At the r2SCAN meta-GGA level, Zr$_3$VCo$_8$ [#160] shows a magnetisation of 0.78 T and a spin polarisation at Fermi level of -11 %.

According to r2SCAN meta-GGA, lithium thioantimonate (Li$_3$SbS$_4$) [#121] has an electron effective mass of 1.10 m_e.